At the r2SCAN+rVV10 level, AlCl₃ on the bare Si(111) (2×2) adatom–rest-atom surface (coverage 0.65 per nm², intact) shows a shortest interfacial Al-Si bond, adsorbate Al to substrate Si of 2.47 Å and a largest change in Al-Cl bond length on adsorption of 0.077 Å.